First-principles data

| formula | case | theory | remark | ¹⁷O quadrupole coupling C_Q (eQV_zz/h) [MHz] |
|---|---|---|---|---|
| non-crystalline In–Ga–Zn oxide with [In]:[Ga]:[Zn] = 5:1:3 | O atom (bonded to 1 In, 1 Ga and 1 Zn; 2.66 Å from the defect) at interstitial H (charge -1; as H on metal; nearest metals Zn at 1.7 Å, In at 1.9 Å, Zn at 2.5 Å, Ga at 2.9 Å and In at 3.2 Å) | LAK on r²SCAN geometries | such values missed their lab check; a learned potential made the glass; usually not the lowest form at this charge | 4.74 |